According to DFT-HSE06, HfTi2NiPd3As4 (Pm) has a calculated band gap of 0.00 eV.

At the DFT-r2SCAN level, NbCoIr2 (Amm2, no. 38) shows a field gradient Vzz (Co) of 2.17 ×10²¹ V/m², a field gradient's asymmetry (Co) of 0.68, a quadrupole coupling size (Co) of 22.1 MHz and a highest NQR line (Co) of 4.50 MHz.

According to r2SCAN+rVV10, In3TeCl7 (Cm, no. 8) has a hole density of states mass of 2.5 m_e, an effective density of valence states at 300 K of 9.9e+19 per cm³ and a distance to the next valence band of 0.00 eV.

According to DFT-r2SCAN, SrPt2P3 (P2_1/c, no. 14) has a calculated band gap of 0.34 eV.

According to DFT-HSE06, BaTaSe3 (P6_3/mmc, no. 194) has a calculated band gap of 0.00 eV.

According to r2SCAN+rVV10, FrSnSb (P63mc) has a quadrupole coupling size (Sb) of 189 MHz and a highest NQR line (Sb) of 56.7 MHz.

According to r2SCAN+U+rVV10, CsMn2SbCl8 (R32, no. 155) has a distance to the next valence band of its spin of 0.02 eV.

According to DFT-r2SCAN, Sc4CuS2 (Cmcm, no. 63) has a colour CIELAB (L*) of 71, a colour CIELAB (a*) of 2, a colour CIELAB (b*) of 9 and a colour CIELAB (C*) of 9.

According to DFT-r2SCAN, Li2Ce2Ge3 (Cmcm, no. 63) has a net moment of 0.00 μB per atom.

According to DFT-r2SCAN, VAu6In (P4/mmm, no. 123) has a states at Fermi level with spin-orbit coupling of 0.46 per eV per atom.

At the DFT-r2SCAN level, Ba2PaN3 (C2/m, no. 12) shows a mean Bader charge (Ba) of 1.34 e, a mean Bader charge (Pa) of 2.48 e and a mean Bader charge (N) of -1.72 e.

At the DFT-r2SCAN level, LiCu3ZrS4 (P-43m, no. 215) shows a calculated least direct gap of 2.22 eV.

At the r2SCAN+rVV10 level, Ba5ScSe6 (C2/m, no. 12) shows a field gradient Vzz (Sc) of 0.34 ×10²¹ V/m², a field gradient's asymmetry (Sc) of 0.77, a quadrupole coupling size (Sc) of 1.79 MHz and a highest NQR line (Sc) of 0.360 MHz.

At the DFT-r2SCAN level, Tb4Ni13C4 (Cmmm, no. 65) shows a reflectance (450 nm) of 49 %, a reflectance (550 nm) of 51 %, a reflectance (633 nm) of 55 % and a reflectance (650 nm) of 55 %.

At the r2SCAN+rVV10 level, C16H12BrNO (P-1, no. 2) shows a nearest neighbours (H–N) of 1.04 Å, a nearest neighbours (C–H) of 1.08 Å, a nearest neighbours (C–O) of 1.25 Å, a nearest neighbours (C–C) of 1.36 Å and a nearest neighbours (C–Br) of 1.90 Å.

According to r2SCAN+U, Mn2P5O16 (P2/c, no. 13) has an elastic constant (C11) of 119 GPa, an elastic constant (C12) of 24.1 GPa, an elastic constant (C13) of 12.1 GPa, an elastic constant (C22) of 114 GPa, an elastic constant (C23) of 16.0 GPa and an elastic constant (C33) of 108 GPa.

According to r2SCAN+rVV10, C4H4F3LiO6S (P2_1/c, no. 14) has a shear modulus of 6.4 GPa, a Young's modulus of 16.5 GPa, a Poisson ratio of 0.30, a density of 1.99 g/cm³, a hydrostatic bulk modulus of 13.5 GPa and a universal anisotropy index of 2.2.

According to r2SCAN+U, HgNiO2 (R-3m, no. 166) has a calculated band gap of 1.39 eV.

At the DFT-r2SCAN level, Ba2In2Sn7 (C2/m, no. 12) shows a width of hyperbolic range of 0.00 eV and a mean interband ε2 from 800 to 2500 nm of 42.

According to r2SCAN+rVV10, C6H10CdN4O8S2 (P2_1/c, no. 14) has an electron mass within layers of 2.8 m_e, an electron density of states mass of 3.1 m_e, an effective density of conduction states at 300 K of 1.3e+20 per cm³, a distance to the next conduction band of 0.00 eV, a hole mass of 4.8 m_e and a hole mass within layers of 3.5 m_e.

At the r2SCAN with spin–orbit coupling level, BeTe (P4_2/mnm, no. 136) shows a valence spin splitting of 0.00 meV, a valence spin splitting coefficient α of 0.00 eV Å, a conduction spin splitting of 0.00 meV and a conduction spin splitting coefficient α of 0.00 eV Å.

At the r2SCAN+rVV10 level, FrCmSe4 (P4/nbm) shows a sizes of spin moments (with spin-orbit coupling, Cm) of 6.63 μB.

At the DFT-r2SCAN level, V3Mo2Mn (Cmmm, no. 65) shows a mean Bader basin volume (V) of 11.0 Å³, a mean Bader basin volume (Mo) of 17.9 Å³ and a mean Bader basin volume (Mn) of 14.8 Å³.

According to DFT-r2SCAN, Y2Cu5Zn5 (Pmmm) has a colour CIELAB (L*) of 84, a colour CIELAB (a*) of 3, a colour CIELAB (b*) of 26 and a colour CIELAB (C*) of 26.